DFT results

We ran rev-vdW-DF2 on SiCl2N(CH3)2 adsorbed on Si-terminated ZrSi2(021) (axes c < a < b) (remark: this method missed its lab check) and found that its formation energy with respect to gaseous CH4, NH3, SiH4, HCl and H2 is -1.51 eV.
When an O atom (bonded to 1 In, 1 Ga and 2 Zn; 3.36 Å from the defect) at an O vacancy holding two H (charge +2; as one H on metal and a hydroxyl; the missing O was bonded to 1 Ga and 2 Zn; nearest metals Ga at 1.8 Å, Zn at 2.5 Å, Zn at 2.8 Å, In at 3.1 Å and Ga at 3.7 Å) in low-density amorphous InGaZnO4 (4.75 g/cm³) is calculated with LAK on r²SCAN geometries (remark: such values missed their lab check; a learned potential made the glass), the electric quadrupole coupling constant C_Q of the O-17 nucleus is 2.82 MHz.
When the ligand transfer F* + HCl → Cl* + HF, which hands Cl to a top In atom (originally bonded to 3 O and 3 F) on F-terminated bixbyite In2O3(111) (3.4 F nm⁻²) (A = 1.78 nm² per surface cell) is calculated with RPBE//r²SCAN+rVV10 (remark: r2SCAN+rVV10 missed its lab check on barriers; a barrierless path may exist), the E_a from the adsorbed state is 0.57 eV, the transition-state energy relative to the separated reactants is 0.67 eV, the reverse activation energy from the adsorbed products is 1.37 eV and the overall activation barrier including product desorption (maximum energy increase from any state to a subsequent one) is 0.67 eV.
We ran LAK ΔSCF on r²SCAN geometries on an O atom (of a hydroxyl; neighbours Zn at 1.97 Å (which has 6 O), Ga at 2.17 Å (5 O), In at 2.22 Å (5 O); H at 1.000 Å; 1.0 Å from the defect) at interstitial H (charge -1; as a hydroxyl; nearest metals Zn at 2.5 Å, Zn at 2.5 Å, Zn at 2.6 Å, Ga at 2.7 Å and In at 2.8 Å) in amorphous In-Ga-Zn oxide (In:Ga:Zn = 1:1:2) (remark: a learned potential made the glass; metals trap two of the electrons, and in HSE06 such forms are almost never as stable as charge +1; includes a lasting rearrangement of the glass; without the cell's charged background, about 0.2 eV higher per unit of positive charge) and found that its core-electron binding energy shift ΔCEBE of O 1s from the O mean in the defect-free film is 0.45 eV.
We ran HSE06 hybrid DFT on a Si dangling bond (backed by three Si, a centre of the Pb family) near the interface of Si(110) topped by SiO2 and then HfO2 (0.9 Å below the upper SiO2/Si(110) interface (interface 1), in the Si) (remark: one site in one model) and found that its total spin magnetisation in charge state +1 is 0.00 μ_B, its length of the shortest bond formed by the Si atom, with O, charge state +1 is 1.963 Å and its intrinsic atomic orbital (IAO) partial charge of Si in charge state +1 is 0.32 e.
When interstitial Cu in α-Al2O3 [R-3c] (charge +2, spin 1/2, about Ci symmetry, nucleus: Al with 6 O at 1.81 to 2.07 Å, 2.83 Å from the atom with the most spin, mean of 2 alike) is calculated with PBEsol on HSE06 geometries, the ²⁷Al C_Q is -2.42 MHz and the ∫(ρ↑ − ρ↓) dV over the atom's Voronoi cell is -0.001 electrons.
When an F atom (bonded to Si of the surface) of reacted CF2 (split into CF (on Co and Si) and F (on Si)) on bare CoSi2(111), ending in a Si-Co-Si trilayer (coverage 0.91 per nm²) is calculated with RPBE ΔSCF on r²SCAN+rVV10 geometries (remark: not checked against measurements; other products may be lower), the ΔBE(F 1s) vs. F bonded to C in CF2(g) (adsorbate-free surface work function Φ added) is -5.20 eV.
When V(Si) in 4H-carborundum [P6_3mc] (4H polytype, charge -1, spin 3/2, on the hexagonal site of Si, about C3v symmetry, nucleus: Si with 4 C at 1.83 to 1.91 Å, 1.83 Å from the atom with the most spin, mean of 9 alike) is calculated with r²SCAN on HSE06 geometries, the ∫(ρ↑ − ρ↓) dV over the atom's Voronoi cell is 0.006 electrons.